1. InSe, ultrathin sheet, uniaxial ε = -0.8% along the shortest lattice translation: PBE0@PBE electron affinity (EA) 3.8 eV
2. NbSe$_{2}$Cl$_{2}$, ultrathin sheet, +2% in-plane uniaxial strain perpendicular to the shortest lattice vector, other dimensions fixed: r2SCAN electron affinity (EA) 4.2 eV
3. WMoS3Se, sheet, +1% uniaxial strain in its plane, at right angles to a shortest lattice vector: HSE06 (remark: doubtful) electron affinity (EA) 4.2 eV
4. CrOCl, ultrathin sheet, uniaxial ΔL/L$_{0}$ = -0.5% along the in-plane direction orthogonal to a shortest lattice vector: PBEsol+U electron affinity (EA) 5.1 eV
5. SnO2, sheet: optB88-vdW electron affinity (EA) 6.5 eV
6. ZnCl$_{2}$, ultrathin sheet: LDA electron affinity (EA) 3.1 eV
7. GeBiSbTe4, freestanding sheet: HLE17 (remark: doubtful) electron affinity (EA) 6.0 eV
8. CuCl$_{2}$, ultrathin sheet: r2SCAN electron affinity (EA) 6.3 eV